First-principles data

compound & case & theory & shortest central atom–ligand distance d(Ta–S) [angstrom] & longest Ta–S distance from the central atom to a ligand [angstrom] & minimum S-Ta-S angle [°] & maximum S-Ta-S angle [°] \\
\hline
gaseous Ta(SH)4⁺ & singlet, cation of: tetrakis(sulfanyl)tantalum & ωB97X-D3(BJ) & 2.283 & 2.307 & 106 & 115 \\